Computed values

According to PBEsol, the (100) surface of Fe2Pt2Pd5 (C2/m) (8.2 Å film) has a mean distance to the closest neighbouring atom of 2.625 Å, a vertical distance between the film's topmost and bottommost nuclei of 6.826 Å and a shortest interatomic contact of 2.595 Å.
According to r2SCAN, the (10-10) surface of Ca4Zn3Sn (R-3m) (6.0 Å film) has a mean distance to the closest neighbouring atom of 2.922 Å, a vertical distance between the film's topmost and bottommost nuclei of 4.744 Å and a shortest interatomic contact of 2.565 Å.
At the r2SCAN level, a (110) slab of PdCoTiZr (P4mm) (d_slab = 4.2 Å) shows a mean distance to the closest neighbouring atom of 2.446 Å, a vertical distance between the film's topmost and bottommost nuclei of 2.339 Å and a shortest interatomic contact of 2.284 Å.
According to PBEsol, a (11-20) slab of Al5Ga (P-6m2) (d_slab = 5.7 Å) has a mean distance to the closest neighbouring atom of 2.693 Å, a vertical distance between the film's topmost and bottommost nuclei of 4.035 Å and a shortest interatomic contact of 2.680 Å.